Calculated properties

harmonic transition-state theory on optB88-vdW//rev-vdW-DF2 gives CH<sub>3</sub>F* → CH<sub>3</sub>* + F* on Si/Ti-terminated Ti<sub>5</sub>Si<sub>3</sub>(0001) (remark: the same calculation in rev-vdW-DF2 missed its lab check on barriers; the program warned about an electronic state) a log10 of the forward rate constant in s⁻¹ at 200 °C of 9.4, a log10 of the forward rate constant in s⁻¹ at 300 °C of 10.1, a log10 of the forward rate constant in s⁻¹ at 400 °C of 10.6, a 300 °C reverse rate constant per site at unit coverages, log10(k/s⁻¹) of -22.6 and a log10 of the reactive sticking probability at 300 °C of -0.3.

HSE06 hybrid DFT predicts that iron at the hafnium position (Fe<sub>Hf</sub>) in tetragonal HfSiO<sub>4</sub> (I4<sub>1</sub>/amd) (net spin moment: 5 μB for charge -1, 4 μB for charge -2) (remark: such energies were too low in their lab check) has a vertical emission energy for radiative capture of an electron by the defect in charge state -1 of 2.30 eV, a vertical excitation energy from the defect level to the CBM, initial charge state -2 of 4.12 eV, a classical (Franck-Condon) emission energy for radiative hole capture at charge -2 of 3.12 eV and a vertical valence-band-to-defect transition energy, initial charge -1 of 4.94 eV.

LAK with a full core hole on r2SCAN geometries gives an O atom (neighbours Ga at 1.80 Å (which has 4 O), Ga at 2.04 Å (5 O), In at 2.14 Å (6 O)) in a-InGaZnO (In:Ga:Zn = 1:4:1) (no defects, quench #1, broadening = 1 eV, energy calibrated to expt. ZnO peak) (remark: such values missed their lab check; a learned potential made the glass) an E<sub>onset</sub> (O K-edge, σ = 0.25 Mb) of 531.75 eV, a normalized first moment of the O K-edge XAS spectrum over 528–548 eV of 538.48 eV, an oxygen K-edge absorption peak energy (1st of 5 peaks) of 534.5 eV, an absorption peak position E<sub>peak</sub> at the O K edge (peak 2 of 5) of 538.1 eV, an O K-edge XANES peak position (peak 3 of 5) of 540.0 eV and a location of the 4th of 5 maxima in the O K-edge absorption cross-section of 541.8 eV.

rev-vdW-DF2 gives the band of the O-H stretch of weakly hydrogen-bonded OH bonded to Si (the 2nd highest in wavenumber of 3 such; one mode per cell) at the reacting site after the step Hf-O-H* + TiCl4 → Hf-O-TiCl3* + HCl (earlier: HfCl4 binds at O-H and loses Cl as HCl, then H2O replaces the grafted group's Cl with OH, releasing HCl (three times)) on α-cristobalite SiO<sub>2</sub>(101) slab bearing 4.9 single silanols (≡Si-OH) per square nanometer of surface (1.6 nm² surface cell) (remark: not checked against measurements; the product may have lower forms) an IR intensity per cell from the dynamic dipole normal to the surface of 120 km/mol.